DFT results

[r2SCAN+rVV10//rev-vdW-DF2] Si2H6 adsorbed on Si-terminated TaSi2(10-12) precovered with 6.5 I per nm², 1.53 nm² cell (remark: the search may have missed a lower arrangement of the layer; a rough estimate, and no saddle; the path's top lies elsewhere): penetration barrier through the adlayer, relative to the gas-phase molecule = 1.17 eV
[optB88-vdW//rev-vdW-DF2] Al(C2H5)3 adsorbed on Al/Ni-terminated NiAl(110) precovered with 5.3 C2H5 per nm², 0.94 nm² cell (remark: a rough estimate, and no saddle): penetration barrier through the adlayer, relative to the gas-phase molecule = 0.95 eV
[r2SCAN+rVV10//rev-vdW-DF2] I-precovered Ir(111) (6.8 I per nm²) with adsorbed H₂, A = 1.03 nm² (remark: a rough estimate, and no saddle): penetration barrier through the adlayer, relative to the gas-phase molecule = 0.75 eV
[optB88-vdW//rev-vdW-DF2] SiH₂Cl₂ adsorbed on the mixed cobalt/silicon-terminated (100) face of CoSi already covered with 8.5 chlorine atoms per square nanometer, A = 1.17 nm² (remark: a rough estimate, and no saddle): penetration barrier through the adlayer, relative to the gas-phase molecule = 0.95 eV
[rev-vdW-DF2] H₂ adsorbed on Mo(110) already carrying 12.5 CO adsorbates per square nanometre, A = 1.12 nm² (remark: a rough estimate, and no saddle): penetration barrier through the adlayer, relative to the gas-phase molecule = 0.29 eV
[rev-vdW-DF2] TiCl₄ adsorbed on the Cl-precovered Si-terminated C54-TiSi₂(111) surface (10.3 Cl/nm²), A = 1.36 nm² (remark: may include a further rebuilding of the surface; a rough estimate, and no saddle; the path's top lies elsewhere): penetration barrier through the adlayer, relative to the gas-phase molecule = 0.70 eV
[RPBE//rev-vdW-DF2] Ru(C2H5)Cp(CO)2 adsorbed on Ru(0001) precovered with 5.0 C2H5 per nm², A = 1.59 nm² (remark: the search may have missed a lower arrangement of the layer; a rough estimate, and no saddle; the path's top lies elsewhere): penetration barrier through the adlayer, relative to the gas-phase molecule = 2.75 eV
[RPBE//rev-vdW-DF2] Al(CH3)3 adsorbed on Al-terminated θ-CuAl2(001) precovered with 8.2 Cl per nm², 1.46 nm² cell (remark: a rough estimate, and no saddle; the path's top lies elsewhere): penetration barrier through the adlayer, relative to the gas-phase molecule = 2.09 eV